Calculations on the La-Pt-Sn compound La₂PtSn₃ [Imm2] with DFT-PBEsol yield a lowest optical phonon at the zone centre (negative if imaginary) of -53.77 cm⁻¹.
With PET-MAD-S 1.6 (machine-learned potential), we obtain for RbNaTeBr6 [P312] an elastic constant C44 of 5.14 GPa, a Poisson's ratio (Hill average) of 0.346, a longitudinal speed of sound in a polycrystal of 2.008 km/s, a transverse speed of sound in a polycrystal of 0.974 km/s and an elastic Debye temperature of 95.90 K.
Calculations on BeCdSn₂SbAs₃ [Cm] with DFT-PBEsol yield a bulk modulus of 57 GPa.
With SevenNet-0 (machine-learned potential), we obtain for Hf₄InGaN₂ (hafnium indium gallium nitride) [P6̄m2] a bulk modulus of 146 GPa.